SrCaO2 in P4/mmm by DFT (r2SCAN) (remark: without LO-TO splitting) → highest Γ-point phonon frequency 386 cm-1
Rb2Ge2S5 in C2/c, No. 15 by r2SCAN+rVV10 → r.m.s. amplitude of vibration of rubidium parallel to the a axis at 298 K 0.187 Å, r.m.s. amplitude of vibration of rubidium parallel to the b axis at 298 K 0.188 Å, rms displacement of Rb along c at 298 K 0.167 Å, r.m.s. amplitude of vibration of germanium parallel to the a axis at 298 K 0.135 Å, r.m.s. amplitude of vibration of germanium parallel to the b axis at 298 K 0.134 Å, rms displacement of Ge along c at 298 K 0.137 Å
Cu2FeSiSe4 in I-42m, No. 121, at 600 K by DFT (r2SCAN) → cubic-to-harmonic force ratio in percent at classical thermal displacements 29, percentage share of four-phonon interactions in the scattering of heat-conducting phonons 25, Wigner coherence term as a percentage of total κL 6
GaVO4 (gallium orthovanadate) in I-4, No. 82 by DFT (r2SCAN) (remark: signs depend on the cell's orientation) → Pockels tensor component r13 -1.42 pm/V, Pockels tensor component r41 -1.39 pm/V, Pockels tensor component r63 -1.10 pm/V, Pockels tensor component r51 -0.54 pm/V
MnZrO3 in R3c, No. 161 by r2SCAN+U → mean onsite force constant of the manganese atoms 133 N/m, mean onsite force constant of the zirconium atoms 337 N/m, mean onsite force constant of the oxygen atoms 176 N/m
Sr5Bi3F in I4/mcm, at 300 K by r2SCAN+rVV10 → frequency at which the normalised accumulated lattice thermal conductivity for 100 nm crystallites reaches 50% 36 cm-1, frequency at which the normalised accumulated lattice thermal conductivity for 100 nm crystallites reaches 90% 111 cm-1
AgCuAl2Te4 in I-42m, No. 121 by r2SCAN+rVV10 and r2SCAN → peak center of the strongest Raman line 146 cm-1, integrated intensity of the strongest Raman line as a percentage of the total 64, differential Raman cross section per unit volume of the strongest line 3700 ×10⁻⁹ per cm per sr, total Raman scattering efficiency 5800 ×10⁻⁹ per cm per sr, average electronic dielectric constant 8.17
Ba2Ag2SeSF2 in P4mm, No. 99 by DFT (r2SCAN) → highest electromechanical coupling k² in the thickness-shear mode 0.1 %, thin-film piezo coefficient e31f (max.) 0.08 C m⁻², energy-harvesting figure of merit FOM_max 0.05 GPa
arsenopyrite-type FeAsTe, at 300 K by DFT (r2SCAN) → cubic-to-harmonic force ratio in percent at classical thermal displacements 11, percentage share of four-phonon interactions in the scattering of heat-conducting phonons 2, Wigner coherence term as a percentage of total κL 1
PtGaO4 in I41md, No. 109, at 300 K by DFT (r2SCAN) → frequency at which the normalised accumulated lattice thermal conductivity for 100 nm crystallites reaches 50% 111 cm-1, frequency at which the normalised accumulated lattice thermal conductivity for 100 nm crystallites reaches 90% 209 cm-1
Sc4C3 in I-43d, No. 220 by hybrid DFT (HSE06) → optical permittivity ε_opt 13.6, refractive index 3.69, n_max − n_min 0.000, sub-gap reflectivity R 0.329, electronic contribution to the polarizability 18.0 Å³ per formula unit
SrLaInO4 in Pca21, No. 29 by DFT (r2SCAN) (remark: signs depend on the cell's orientation) → piezoelectric modulus e15 -0.10 C m⁻², piezoelectric modulus e24 0.01 C m⁻², piezoelectric modulus e31 -0.52 C m⁻², piezoelectric modulus e32 -0.07 C m⁻², piezoelectric modulus e33 -0.12 C m⁻²